{"compound": "Na2AuCl", "space_group": "Fm-3m", "method": "HSE06", "theoretical energy gap [eV]": 2.14}
{"compound": "MnRuNiAl", "space_group": "F-43m", "system": "+2.25% uniaxial strain along [001], other dimensions held", "method": "GGA-PBEsol", "remark": "without LO-TO splitting", "highest phonon wavenumber at q = 0 (without LO–TO splitting) [1/cm]": 318}
{"compound": "SrMgAsI", "space_group": "R-3m", "method": "rVV10", "c13 [GPa]": 13.38, "c33 [GPa]": 38.23, "c44 [GPa]": 10.48, "VRH Poisson's ratio": 0.263}
{"compound": "KLiCdSe2", "space_group": "I-4m2", "method": "PET-OMAD-S (machine-learned potential)", "lowest q = 0 optical phonon frequency ν_opt (minus sign if imaginary) [1/cm]": 61.72}